Simulation summary

CuBe$_{8}$Al$_{7}$Si$_{8}$N$_{24}$ (P1, triclinic); r2SCAN; largest site-resolved magnetic moment: 0.73 μB; spontaneous magnetization: 0.00 T; E(lowest non-FM order) − E(FM): -1 meV per magnetic atom
Pd$_{2}$AgAl (Fm$\bar{3}$m, cubic), (211) surface; r2SCAN; γ$_{surf}$: 1.4 J/m^2
Ni$_{2}$ZnGe$_{2}$ (P$\bar{3}$m1, trigonal); phonons alone in r2SCAN, at 300 K; electronic mean free path ℓ at room temperature calculated with r²SCAN: 15.6 nm
Bi$_{2}$SeS$_{2}$ (R3m, rhombohedral); the RPA on parting layers (on PBEsol's orbitals, with r2SCAN+D4's spacing and relaxation); exfoliation energy in the random phase approximation: 17.6 meV/Å²
alpha-NiS, Li$_{i}$; r2SCAN (remark: with one Ni atom pushed out of its site, with the framework broken); E$_{b}$ of one added Li atom: -0.04 eV
ScCd$_{2}$ (Cmcm, orthorhombic); r2SCAN; volume: 21 Å3/atom
CuCd$_{2}$AlTe$_{4}$ (I$\bar{4}$2m, tetragonal), V$_{Te}$[0]; r2SCAN+rVV10; change in total cell magnetization due to one vacancy: 0.00 μB
FeZn$_{7}$ (Fm$\bar{3}$m, cubic); r2SCAN; mean formation energy of a set of vacancies: -0.09 eV
Mo$_{4}$Ni$_{2}$C (Fd$\bar{3}$m, cubic), (111) surface, slab: large; RPBE; H adsorption energy (RPBE): -0.68 eV
Cs$_{2}$SiS$_{3}$ (C2/m, monoclinic), (20$\bar{1}$) surface; r2SCAN+rVV10; γ$_{surf}$: 0.3 J/m^2
CaY2O4 (Fd-3m), Na on Ca's site; the study of a defect (r2SCAN, against HSE06's band edges, with one trapped carrier's self-interaction removed); E$_{form}$ (mid-gap Fermi level, growth conditions favoring the defect): -0.15 eV
GaAlS$_{3}$ (Pnma, orthorhombic); r2SCAN; depth of the hole polaron level: 0.91 eV; STH binding energy: 0.15 eV
Sc$_{2}$Ru$_{3}$Si$_{4}$ (C2/c, monoclinic); r2SCAN; calculated energy band gap: 0.0 eV
Gd$_{2}$Sb (I4/mmm, tetragonal), (001) surface; r2SCAN+rVV10; γ$_{surf}$: 1.0 J/m^2
Tm$_{2}$PbTe (I4$_{1}$/amd, tetragonal); r2SCAN+rVV10 (remark: 4f moments left out); net spin moment: 0.0 μB per atom
Ag$_{2}$HgSiSe$_{3}$S (Cm, monoclinic); HSE06+D3; calculated minimum vertical gap between the valence and conduction bands: 1.33 eV; calculated E$_{g}$ (with SOC): 1.17 eV; volumetric mass density: 6.23 g/cm^3; decomposition energy (negative if stable): 40 meV atom⁻¹